{"compound": "clean Si(111)-2×2 with adatoms", "system": "band of the bend of SiH bonded to four Si (2 modes per cell) at the reacting site after the step SiH3CH3(g) → SiH2CH3* + H* (at an adatom and the nearest rest atom (bare Si and bare Si)), cell area 1.5 nm²", "method": "r2SCAN+rVV10", "remark": "the product may have lower forms", "harmonic freq. (intensity-weighted avg.) [cm^-1]": 574, "harmonic wavenumber after deuteration (H → D) [cm^-1]": 422}